crystal & symmetry & system & theory & remark & result \\
\hline
Ra3Mo2O9 & R-3m & (0001) surface & HSE06, as a correction to r²SCAN+U & about 1.6 eV more on a face of like energy; the crystal distorts in a learned potential & HSE06 electron affinity 2.01 eV; HSE06 ionization potential 5.31 eV \\
Ca2GdTaO6 & P21/c & (001) surface & HSE06, as a correction to r²SCAN & from the mean of two faces 1.0 eV apart; about 0.8 eV more on a face of like energy & HSE06 electron affinity 0.70 eV; HSE06 ionization potential 6.14 eV \\
Nd1 O12 Sm2 Ta3 & P2/c, #13 & (010) facet & HSE06, as a correction to r²SCAN & 4f levels left out & HSE06 electron affinity 2.76 eV; HSE06 ionization potential 8.37 eV \\
Ba2 N2 O2 W1 & P2₁/c, #14 & (010) facet & HSE06, with the vacuum from r²SCAN & - & HSE06 electron affinity -0.20 eV; HSE06 ionisation potential (IP) for the lowest-energy facet 3.85 eV \\
Li1 Na2 O8 Rb1 Sc4 & R3m, #160 & (112̄0) facet & HSE06, as a correction to r²SCAN & - & HSE06 electron affinity 0.04 eV; HSE06 ionisation potential (IP) for the lowest-energy facet 4.25 eV \\
Bi1 Nb3 O9 & P2₁/m, #11 & (101̄) facet & HSE06, as a correction to r²SCAN & about 0.7 eV more on a face of like energy; the crystal distorts in a learned potential & HSE06 electron affinity 3.66 eV; HSE06 ionisation potential (IP) for the lowest-energy facet 7.08 eV \\
Ba1 K2 O4 Ra2 & C2/m, #12 & (001) facet & HSE06, as a correction to r²SCAN & - & HSE06 electron affinity 0.39 eV; HSE06 ionisation potential (IP) for the lowest-energy facet 2.73 eV \\
Bi2 O8 Sc1 Y1 & C2/c, #15 & (221̄) facet & HSE06, as a correction to r²SCAN & - & HSE06 electron affinity 5.99 eV \\
monoclinic LaTaO₄ & - & (100) facet & HSE06, as a correction to r²SCAN & - & HSE06 electron affinity 1.91 eV; HSE06 ionization potential 6.96 eV \\